Q: What does optB88-vdW give for Ca5Ir3S6O6 (space group P-62m) (remark: doubtful: it includes the strain energy of another functional's geometry)?
A: The mixing enthalpy with respect to P-62m Ca5Ir3O12 and P-62m Ca5Ir3S12 is 288.1 meV per atom.